Computed values

With r2SCAN+rVV10 on rescaled rev-vdW-DF2 geometries, we obtain for atomic B on the Si-terminated (112) surface of tetragonal WSi₂ (boron coverage of 1.2 nm⁻², most stable position) (remark: the same calculation in rev-vdW-DF2 missed its lab check on pure metals; metastable, as a structure with a displaced host atom lies lower) an adsorption energy (B taken from gaseous BH3 minus 3/2 H2, negative if exothermic) of 0.25 eV. Calculations on C/Rh(211) (stepped surface) (carbon coverage of 1.4 nm⁻², most stable position) with RPBE on rescaled rev-vdW-DF2 geometries (remark: the same calculation in rev-vdW-DF2 missed its lab check on pure metals) yield an adsorption energy (C taken from gaseous CH4 minus 2 H2, negative if exothermic) of 1.23 eV. Calculations on C(ads) on the Al-terminated (110) face of Al₃Ta (carbon coverage of 1.4 nm⁻², most stable position) with rev-vdW-DF2 (remark: this method missed its lab check on pure metals) yield an adsorption energy (C taken from gaseous CH4 minus 2 H2, negative if exothermic) of 2.65 eV. With HSE06-D3(BJ) on r2SCAN+rVV10 geometries, we obtain for one Cl2 molecule on free-standing monolayer h-BN with a triangular 16-atom hole (ten B and six N) whose 12 rim atoms are replaced by O (the relaxed defect's two sides differ, and one is called the upper) (remark: r2SCAN+rVV10 missed its lab check on the few such cases measured) an adsorption energy (in its physisorption well on the way in from above, negative if bound) of -0.227 eV. With r2SCAN+rVV10 on rescaled rev-vdW-DF2 geometries, we obtain for O adsorbed on Al/Rh-terminated RhAl(110) (oxygen coverage of 1.3 nm⁻², most stable position) (remark: the same calculation in rev-vdW-DF2 missed its lab check on pure metals) an adsorption energy (O taken from gaseous H2O minus H2, negative if exothermic) of -0.68 eV.